## Na3AlGa2O6 in C2/m
PBEsol+D3(BJ) results
remark: doubtful: it includes the strain energy of another functional's geometry
ΔEf: -2.36 eV atom⁻¹